DFT results

ScY3Sr2O8 (space group Pmn2_1, #31) by SevenNet-l3i5 (machine-learned potential) → energy of mixing from SrY2O4 and SrSc2O4 in the Pnma structure 8.269 meV/atom